Calculated properties

GGA-PBEsol run on monoclinic Zn4Ir4MgLi3 (Cm) finished: ΔH_f = -0.2 eV atom⁻¹
HSE run on tetragonal ordered Mg0.25Zn0.5Hg0.25S (I-4) finished: ΔH_f = -0.9 eV atom⁻¹
GGA-PBEsol run on AuSn4InSb4 (P2) finished: ΔH_f = 0.0 eV atom⁻¹
DFT-LDA run on trigonal HgGeTe (P3m1) finished: ΔH_f = 0.0 eV atom⁻¹
DFT-LDA run on ReNb2WSe8 (Pmm2) (remark: doubtful: it includes the strain energy of another functional's geometry) finished: ΔH_f = -0.7 eV atom⁻¹
r²SCAN run on YPdAu4 (Cmcm) finished: ΔH_f = -0.6 eV atom⁻¹
r²SCAN run on orthorhombic Cs2GeTe2 (Ibam) finished: ΔH_f = -0.8 eV atom⁻¹
AM05 run on orthorhombic Ba2HgAsBi (Cmc2_1) (remark: doubtful: it includes the strain energy of another functional's geometry) finished: ΔH_f = -0.8 eV atom⁻¹
SOGGA11 run on monoclinic Nb2PtS4Se2 (C2/m) (remark: doubtful: it includes the strain energy of another functional's geometry) finished: ΔH_f = -0.7 eV atom⁻¹
DFT-LDA run on tetragonal Au3AsS4 (I-42m) (remark: doubtful: it includes the strain energy of another functional's geometry) finished: ΔH_f = 0.0 eV atom⁻¹
BEEF-vdW run on rhombohedral AlGa3BSb5 (R3m) finished: ΔH_f = 0.1 eV atom⁻¹
optB86b-vdW run on tetragonal SiO2 (I4_1/amd), relaxed from I41/amd (remark: doubtful: it includes the strain energy of another functional's geometry) finished: ΔH_f = -2.9 eV atom⁻¹; vs experiment: SiO2 (alpha quartz, P3121): formation enthalpy -910.7 kJ/mol (single crystal, 298.15 K)
rSCAN run on monoclinic HgTi2Br4 (C2/m) (remark: doubtful: it includes the strain energy of another functional's geometry) finished: ΔH_f = -1.2 eV atom⁻¹
MACE-MPA-0 (machine-learned potential) run on rhombohedral InGa4N3Bi2 (R3m) finished: ΔH_f = 0.0 eV atom⁻¹
HSE run on hexagonal CoReGe (P-62m) (remark: doubtful) finished: ΔH_f = 0.1 eV atom⁻¹
SevenNet-0 (machine-learned potential) run on hexagonal Co3Ta (P6_3/mmc) finished: ΔH_f = -0.3 eV atom⁻¹
rMS-RPBEl run on tetragonal Pb4Au3Ba2As (P-4m2) finished: ΔH_f = -0.5 eV atom⁻¹
vdW-DF-cx run on InGa6As5P2 (Imm2) (remark: doubtful: it includes the strain energy of another functional's geometry) finished: ΔH_f = -0.3 eV atom⁻¹
r²SCAN run on hexagonal Co3Nb2Ge (P6_3/mmc) (remark: doubtful: it includes the strain energy of another functional's geometry) finished: ΔH_f = -0.2 eV atom⁻¹
GGA-PBEsol run on orthorhombic AuCaBa2 (Pmmn) finished: ΔH_f = -0.3 eV atom⁻¹
DFT-LDA run on tetragonal ordered ZnS0.5Se0.5 (P-4m2) (remark: doubtful: it includes the strain energy of another functional's geometry) finished: ΔH_f = -0.8 eV atom⁻¹
DFT-LDA run on tetragonal AlNaSiO4 (I-4), I-4 chemical order, 33% hetero-pairs (remark: doubtful: it includes the strain energy of another functional's geometry) finished: ΔH_f = -2.9 eV atom⁻¹; vs experiment: AlNaSiO4 (nepheline, P63): formation enthalpy -2095.1 kJ/mol, or -3.102 eV/atom (298 K)
SCAN run on cubic VNaAgF6 (F-43m) (remark: doubtful: it includes the strain energy of another functional's geometry) finished: ΔH_f = -2.6 eV atom⁻¹
HSE run on MgScS2 (R-3m) finished: ΔH_f = -1.7 eV atom⁻¹
GGA-PBEsol run on PbZnSn2SeS3 (Cm) finished: ΔH_f = -0.5 eV atom⁻¹
MACE-MPA-0 (machine-learned potential) run on monoclinic KRbTe5 (Cm) finished: ΔH_f = -0.6 eV atom⁻¹
vdW-DF-cx run on orthorhombic RuV (Imma) (remark: doubtful: it includes the strain energy of another functional's geometry) finished: ΔH_f = -0.2 eV atom⁻¹
GAM run on tetragonal ordered Ba0.5Sr0.5Cl2 (P4/mmm) finished: ΔH_f = -2.5 eV atom⁻¹
r²SCAN+D3(BJ)-ATM run on tetragonal SrSb4O6Br2 (I4/mmm) finished: ΔH_f = -1.6 eV atom⁻¹
PET-OMat-S (machine-learned potential) run on Y2Zn2Cu (C2/m) finished: ΔH_f = -0.3 eV atom⁻¹
PET-OMAD-S (machine-learned potential) run on tetragonal ordered Ge0.9Sn0.1 (I-4) finished: ΔH_f = 0.0 eV atom⁻¹
GGA-PBEsol run on orthorhombic Al5NiPdBa (Imm2) finished: ΔH_f = -0.5 eV atom⁻¹